compound; space group; system; theory; result
NbCoCuAl; F-43m; -; r2SCAN; magnetic moment per atom 0.00 μB/atom
Sc12Fe6Sn; Im-3; -; r2SCAN; "5p-projected electron count per Sn site in the occupied bands 3.6; mean energy of the filled tin 5p states measured from the Fermi level -2.49 eV"
CaMg2Ru; Cmcm; -; r2SCAN; "400–700 nm absorption cross section per volume of a sphere in water in the small-particle limit 17 μm²/μm³; 700–1350 nm absorption cross section per volume of a sphere in water in the small-particle limit 5.9 μm²/μm³"
Ca3SiN3F; C2/c; -; r2SCAN; "3p-projected electron count per Si site in the occupied bands 1.1; occupied Si 3p band centre relative to the VBM -3.90 eV; 2p-projected electron count per N site in the occupied bands 4.7; occupied N 2p band centre relative to the VBM -1.88 eV; 2p-projected electron count per F site in the occupied bands 5.8; occupied F 2p band centre relative to the VBM -5.99 eV"
Y2Mg3Cu; P6_3/mmc; -; r2SCAN; "spectral position of the reflectivity minimum 520 nm; reflectivity at the dip 44 %"
La6PdSe5; C2/m; -; HSE06; calculated VBM–CBM gap 0.00 eV
Tl2SrVCl6; R-3; -; r2SCAN+U+rVV10; m_e* 0.77 mₑ
SrMg2In6; Immm; -; r2SCAN; "avg. Bader charge (Sr) 1.40 e; avg. Bader charge (Mg) 1.49 e; avg. Bader charge (In) -0.73 e"
Fe2AsTe3; Pm; -; r2SCAN; "11 component of the elastic stiffness tensor in Voigt notation 160 GPa; 12 component of the elastic stiffness tensor in Voigt notation 53.9 GPa; 13 component of the elastic stiffness tensor in Voigt notation 37.9 GPa; 22 component of the elastic stiffness tensor in Voigt notation 131 GPa; 23 component of the elastic stiffness tensor in Voigt notation 21.1 GPa; 33 component of the elastic stiffness tensor in Voigt notation 223 GPa"
CaY2Se3; Immm; -; r2SCAN; "ε_1 at 633 nm -2.0; ε_2 at 633 nm 1.5"
RaSrTa2O7; Immm; -; r2SCAN; mean atomic volume 14.8 Å³/atom
Ca2Ir3Ge4; Cmce; Mössbauer hyperfine parameters of 193Ir; r2SCAN; ⟨δ⟩ relative to Ir metal -0.04 mm/s
RbFeSe2; C2/c; -; r2SCAN+rVV10; "first-order pressure coefficient of the electronic gap -42.3 meV/GPa; calculated hydrostatic deformation potential of the gap (dE_g/dlnV) 0.81 eV; calculated direct-gap volume deformation potential a_V 0.75 eV; d ln μ/d ln V of the magnetic moment μ 0.18; incompressibility K 19.2 GPa"
BaLa4Ti4O15; P3c1; -; r2SCAN; m_e* 3.50 mₑ
Co4Ni15Pd; P4/mmm; -; r2SCAN; formation energy 0.02 eV per atom
CaCu4P2; P4_2/mnm; -; r2SCAN; "abs(C_Q) for Cu 8.48 MHz; highest nuclear quadrupole resonance frequency of copper 4.34 MHz; principal component of the electric field gradient at the phosphorus site -5.64 ×10²¹ V/m²; P quadrupolar asymmetry parameter η_Q 0.57"